First-principles data

1. amorphous InGaZnO<sub>4</sub> with a low mass density of 5.53 g cm⁻³, Ga atom (bonded to 5 O; to 4 O without the defect; 2.95 Å from the defect) at interstitial H (charge -1; as a hydroxyl; nearest metals Ga at 2.4 Å, In at 2.6 Å, In at 2.7 Å, Ga at 2.7 Å and Ga at 2.9 Å): DFT-r2SCAN (remark: not checked against measurements; a learned potential made the glass; metals trap two of the electrons, and in HSE06 such forms are almost never as stable as charge +1; without the cell's charged background, about 0.2 eV higher per unit of positive charge; with the core hole its sign may differ) initial-state contribution to the Ga 1s binding energy shift from the average over Ga atoms in the defect-free film -0.20 eV, initial-state ΔBE(Ga 1s) vs. the same atom without the defect -0.18 eV
2. amorphous Ga<sub>2</sub>O<sub>3</sub> (a-Ga<sub>2</sub>O<sub>3</sub>), Ga atom (bonded to 5 O; 3.87 Å from the defect) at an O vacancy holding one H (charge -1; as H on metal; the missing O was bonded to 3 Ga; nearest metals Ga at 1.8 Å, Ga at 1.9 Å, Ga at 2.4 Å, Ga at 3.3 Å and Ga at 3.6 Å): DFT-r2SCAN (remark: not checked against measurements; a learned potential made the glass; metals trap two of the electrons, and in HSE06 such forms are almost never as stable as charge +1; without the cell's charged background, about 0.2 eV higher per unit of positive charge; with the core hole its sign may differ) initial-state contribution to the Ga 1s binding energy shift from the average over Ga atoms in the defect-free film 0.02 eV, initial-state ΔBE(Ga 1s) vs. the same atom without the defect 0.28 eV
3. amorphous multicomponent oxide with In, Ga and Zn cations in a mole ratio of 1:3:6, Ga atom (bonded to 4 O; 3.42 Å from the defect) at interstitial H (charge -1; as a hydroxyl; nearest metals Zn at 2.3 Å, Zn at 2.4 Å, Ga at 2.4 Å, Zn at 2.7 Å and Zn at 2.9 Å): DFT-r2SCAN (remark: not checked against measurements; a learned potential made the glass; metals trap two of the electrons, and in HSE06 such forms are almost never as stable as charge +1; without the cell's charged background, about 0.2 eV higher per unit of positive charge; with the core hole its sign may differ) initial-state contribution to the Ga 1s binding energy shift from the average over Ga atoms in the defect-free film 0.12 eV, initial-state ΔBE(Ga 1s) vs. the same atom without the defect 0.07 eV
4. amorphous In-Ga oxide (In:Ga = 1:2), Ga atom (neighbours O at 1.81, 1.84, 1.93 and 2.15 Å; H at 1.72 Å; nearest metal Ga at 2.80 Å; 1.72 Å from the defect) at an O vacancy holding two H (charge +2; as one H on metal and a hydroxyl; the missing O was bonded to 4 Ga; nearest metals Ga at 1.8 Å, Ga at 2.0 Å, Ga at 2.2 Å, Ga at 2.2 Å and Ga at 3.3 Å): DFT-r2SCAN (remark: not checked against measurements; a learned potential made the glass; without the cell's charged background, about 0.2 eV higher per unit of positive charge; with the core hole its sign may differ) initial-state contribution to the Ga 1s binding energy shift from the average over Ga atoms in the defect-free film 0.12 eV, initial-state ΔBE(Ga 1s) vs. the same atom without the defect 0.17 eV
5. amorphous multicomponent oxide with In, Ga and Zn cations in a mole ratio of 1:4:1, Ga atom (bonded to 4 O; 3.03 Å from the defect) at an O vacancy holding one H (charge -1; as H on metal; the missing O was bonded to 1 In and 2 Ga; nearest metals Ga at 1.7 Å, In at 1.8 Å, Ga at 2.3 Å, Ga at 3.2 Å and Ga at 3.3 Å): DFT-r2SCAN (remark: not checked against measurements; a learned potential made the glass; metals trap two of the electrons, and in HSE06 such forms are almost never as stable as charge +1; without the cell's charged background, about 0.2 eV higher per unit of positive charge; with the core hole its sign may differ) initial-state contribution to the Ga 1s binding energy shift from the average over Ga atoms in the defect-free film 0.38 eV, initial-state ΔBE(Ga 1s) vs. the same atom without the defect 0.06 eV
6. amorphous multicomponent oxide with In, Ga and Zn cations in a mole ratio of 3:2:1, Ga atom (bonded to 4 O; 3.66 Å from the defect) at interstitial H (charge +1; as a hydroxyl; nearest metals Ga at 2.4 Å, Ga at 2.7 Å, In at 2.8 Å, Ga at 3.1 Å and Ga at 3.4 Å): DFT-r2SCAN (remark: not checked against measurements; a learned potential made the glass; without the cell's charged background, about 0.2 eV higher per unit of positive charge; with the core hole its sign may differ) initial-state contribution to the Ga 1s binding energy shift from the average over Ga atoms in the defect-free film 0.82 eV, initial-state ΔBE(Ga 1s) vs. the same atom without the defect 0.06 eV
7. amorphous multicomponent oxide with In, Ga and Zn cations in a mole ratio of 4:2:3, Ga atom (neighbours O at 1.84, 1.84, 1.86 and 1.89 Å; nearest metal In at 2.99 Å), quenched structure 1, no defects: DFT-r2SCAN (remark: not checked against measurements; a learned potential made the glass) initial-state contribution to the Ga 1s binding energy shift from the average over Ga atoms in the defect-free film 0.13 eV
8. amorphous multicomponent oxide with In, Ga and Zn cations in a mole ratio of 1:3:2, Ga atom (bonded to 4 O; 2.79 Å from the defect) at interstitial H (charge -1; as a hydroxyl; nearest metals Zn at 2.4 Å, In at 2.7 Å, In at 2.8 Å, Ga at 2.8 Å and Ga at 3.0 Å): DFT-r2SCAN (remark: not checked against measurements; a learned potential made the glass; it may ionize in a larger cell; metals trap two of the electrons, and in HSE06 such forms are almost never as stable as charge +1; without the cell's charged background, about 0.2 eV higher per unit of positive charge; with the core hole its sign may differ) initial-state contribution to the Ga 1s binding energy shift from the average over Ga atoms in the defect-free film 0.39 eV, initial-state ΔBE(Ga 1s) vs. the same atom without the defect -0.03 eV
9. a-In-Ga-O (cation ratio In:Ga = 1:5), Ga atom (bonded to 4 O; 4.00 Å from the defect) at interstitial H (charge -1; as H on metal; nearest metals Ga at 1.7 Å, In at 2.3 Å, Ga at 2.5 Å, In at 2.8 Å and In at 3.1 Å): DFT-r2SCAN (remark: not checked against measurements; a learned potential made the glass; usually not the lowest form at this charge; without the cell's charged background, about 0.2 eV higher per unit of positive charge; with the core hole its sign may differ) initial-state contribution to the Ga 1s binding energy shift from the average over Ga atoms in the defect-free film 0.26 eV, initial-state ΔBE(Ga 1s) vs. the same atom without the defect -0.24 eV
10. amorphous In-Ga oxide (In:Ga = 1:1), Ga atom (bonded to 4 O; 3.26 Å from the defect) at interstitial H (charge +1; as a hydroxyl; nearest metals In at 2.6 Å, In at 2.7 Å, In at 2.7 Å, In at 3.0 Å and Ga at 3.0 Å): DFT-r2SCAN (remark: not checked against measurements; a learned potential made the glass; includes a lasting rearrangement of the glass; without the cell's charged background, about 0.2 eV higher per unit of positive charge; with the core hole its sign may differ) initial-state contribution to the Ga 1s binding energy shift from the average over Ga atoms in the defect-free film -0.34 eV, initial-state ΔBE(Ga 1s) vs. the same atom without the defect 0.06 eV
11. a-Ga-Zn-O (cation ratio Ga:Zn = 1:1), Ga atom (bonded to 4 O; 3.36 Å from the defect) at an O vacancy holding one H (charge +1; as H on metal; the missing O was bonded to 1 Ga and 3 Zn; nearest metals Zn at 1.7 Å, Zn at 1.8 Å, Zn at 2.6 Å, Ga at 3.2 Å and Ga at 3.2 Å): DFT-r2SCAN (remark: not checked against measurements; a learned potential made the glass; includes a lasting rearrangement of the glass; without the cell's charged background, about 0.2 eV higher per unit of positive charge; with the core hole its sign may differ) initial-state contribution to the Ga 1s binding energy shift from the average over Ga atoms in the defect-free film 0.09 eV, initial-state ΔBE(Ga 1s) vs. the same atom without the defect 0.40 eV
12. amorphous multicomponent oxide with In, Ga and Zn cations in a mole ratio of 1:1:2, Ga atom (neighbours O at 1.83, 1.85, 1.85 and 1.90 Å; nearest metal Ga at 3.02 Å), quenched structure 5, no defects: DFT-r2SCAN (remark: not checked against measurements; a learned potential made the glass) initial-state contribution to the Ga 1s binding energy shift from the average over Ga atoms in the defect-free film 0.20 eV
13. amorphous multicomponent oxide with In, Ga and Zn cations in a mole ratio of 3:1:1, Ga atom (bonded to 4 O; 3.72 Å from the defect) at an O vacancy holding one H (charge +1; as H on metal; the missing O was bonded to 2 In and 2 Zn; nearest metals Zn at 1.8 Å, In at 2.2 Å, Zn at 2.6 Å, In at 3.1 Å and Ga at 3.1 Å): DFT-r2SCAN (remark: not checked against measurements; a learned potential made the glass; without the cell's charged background, about 0.2 eV higher per unit of positive charge; with the core hole its sign may differ) initial-state contribution to the Ga 1s binding energy shift from the average over Ga atoms in the defect-free film 0.14 eV, initial-state ΔBE(Ga 1s) vs. the same atom without the defect 0.05 eV